{"formula": "CuNiNb", "sg": "#107", "xc": "PBEsol", "electronic density of states near the Fermi level (within about 0.2 eV) [states/eV per atom]": 0.509, "mean magnitude of the group velocity on the Fermi surface [10⁵ m/s]": 2.195}
{"formula": "PtRuMoTa", "sg": "#47", "xc": "r2SCAN", "electronic density of states near the Fermi level (within about 0.2 eV) [states/eV per atom]": 0.692, "mean magnitude of the group velocity on the Fermi surface [10⁵ m/s]": 5.923, "direction-averaged ωp [eV]": 7.008, "directionally averaged resistivity–mean free path product [10⁻¹⁶ Ω m²]": 6.800}
{"formula": "CrCuTe4", "sg": "P2/m", "xc": "r2SCAN", "electronic density of states near the Fermi level (within about 0.2 eV) [states/eV per atom]": 0.285, "spin polarisation in the vicinity of the Fermi level [%]": -23.31, "largest local spin magnetic moment μ_spin [μ_B]": 3.172}
{"formula": "BaAgGe", "sg": "P-6m2", "xc": "r2SCAN", "electronic density of states near the Fermi level (within about 0.2 eV) [states/eV per atom]": 0.869, "mean magnitude of the group velocity on the Fermi surface [10⁵ m/s]": 3.389, "direction-averaged ωp [eV]": 4.030, "ab-plane unscreened plasma frequency [eV]": 4.789, "c-axis Drude plasma frequency [eV]": 1.689, "directionally averaged resistivity–mean free path product [10⁻¹⁶ Ω m²]": 17.30}
{"formula": "InY4Ga3", "sg": "P4/mmm", "xc": "MGGAC", "electronic density of states near the Fermi level (within about 0.2 eV) [states/eV per atom]": 0.371}
{"formula": "CuAgRhTa", "sg": "#216", "case": "same cell size and shape as TaRhCoCu", "xc": "HISS", "electronic density of states near the Fermi level (within about 0.2 eV) [states/eV per atom]": 0.626, "mean magnitude of the group velocity on the Fermi surface [10⁵ m/s]": 3.660}
{"formula": "MgRhPdZn", "sg": "F-43m", "xc": "r²SCAN-L", "electronic density of states near the Fermi level (within about 0.2 eV) [states/eV per atom]": 0.307, "mean magnitude of the group velocity on the Fermi surface [10⁵ m/s]": 6.581}
{"formula": "ordered PtTa0.75Nb0.25", "sg": "#139", "xc": "r2SCAN", "electronic density of states near the Fermi level (within about 0.2 eV) [states/eV per atom]": 0.522}
{"formula": "ScMg4Sr", "sg": "#216", "case": "+2.4% [110] uniaxial strain", "xc": "WC", "electronic density of states near the Fermi level (within about 0.2 eV) [states/eV per atom]": 0.872, "E(ε) − E(0) [meV per atom]": 2.782, "σ (uniaxial, tension positive) [GPa]": 1.290}
{"formula": "Bi3Y4Sb", "sg": "#65", "xc": "r2SCAN", "electronic density of states near the Fermi level (within about 0.2 eV) [states/eV per atom]": 0.111}
{"formula": "AlMoTi2N2", "sg": "#44", "case": "external pressure of 16 GPa", "xc": "MS0", "electronic density of states near the Fermi level (within about 0.2 eV) [states/eV per atom]": 0.600}
{"formula": "Sn2S3", "sg": "#164", "xc": "mBEEF", "electronic density of states near the Fermi level (within about 0.2 eV) [states/eV per atom]": 0.345}
{"formula": "Pd4Se", "sg": "#114", "case": "+3.6% uniaxial deformation along [001], cell otherwise fixed", "xc": "AM05", "electronic density of states near the Fermi level (within about 0.2 eV) [states/eV per atom]": 0.478, "E(ε) − E(0) [meV per atom]": 11.30, "σ (uniaxial, tension positive) [GPa]": 6.254}
{"formula": "AlV5", "sg": "#65", "case": "same cell size and shape as Nb5Al", "xc": "WC", "electronic density of states near the Fermi level (within about 0.2 eV) [states/eV per atom]": 1.470}
{"formula": "Al3NiCoIrZr3", "sg": "#174", "xc": "WC", "electronic density of states near the Fermi level (within about 0.2 eV) [states/eV per atom]": 0.522}
{"formula": "GaPdPt2", "sg": "#69", "xc": "HSE06", "electronic density of states near the Fermi level (within about 0.2 eV) [states/eV per atom]": 0.436}
{"formula": "NiSb2", "sg": "#58", "xc": "HSE06", "electronic density of states near the Fermi level (within about 0.2 eV) [states/eV per atom]": 0.331}
{"formula": "IrW3", "sg": "#223", "xc": "r2SCAN", "electronic density of states near the Fermi level (within about 0.2 eV) [states/eV per atom]": 0.879, "arithmetic mean of the Voigt and Reuss shear moduli [GPa]": 143.2, "VRH Young's modulus [GPa]": 376.0, "elastic constant C11 [GPa]": 648.6, "elastic constant C12 [GPa]": 178.2, "elastic constant C44 [GPa]": 101.5}
{"formula": "GaAgZr6", "sg": "#200", "xc": "BLYP", "electronic density of states near the Fermi level (within about 0.2 eV) [states/eV per atom]": 1.008}
{"formula": "Ni2WTi3", "sg": "#123", "case": "same cell size and shape as Ti3WIr2", "xc": "TM", "electronic density of states near the Fermi level (within about 0.2 eV) [states/eV per atom]": 1.198}
{"formula": "Ti3Se", "sg": "#167", "xc": "optB88-vdW", "electronic density of states near the Fermi level (within about 0.2 eV) [states/eV per atom]": 1.359}
{"formula": "NbAu5", "sg": "Cmmm", "case": "-2.4% uniaxial strain along [001]", "xc": "r²SCAN+D3(BJ)", "electronic density of states near the Fermi level (within about 0.2 eV) [states/eV per atom]": 0.763, "E(ε) − E(0) [meV per atom]": 1.456, "σ (uniaxial, tension positive) [GPa]": -1.215}
{"formula": "GaRh2Ta", "sg": "#139", "case": "same cell size and shape as HfRh2Ga", "xc": "vdW-DF-C09", "electronic density of states near the Fermi level (within about 0.2 eV) [states/eV per atom]": 0.709, "mean magnitude of the group velocity on the Fermi surface [10⁵ m/s]": 2.781}
{"formula": "Ti4RhCu", "sg": "P4/mmm", "xc": "PBEsol", "electronic density of states near the Fermi level (within about 0.2 eV) [states/eV per atom]": 0.584, "arithmetic mean of the Voigt and Reuss shear moduli [GPa]": 70.45, "VRH Young's modulus [GPa]": 183.3, "elastic constant C11 [GPa]": 255.5, "elastic constant C12 [GPa]": 99.58, "elastic constant C13 [GPa]": 122.0}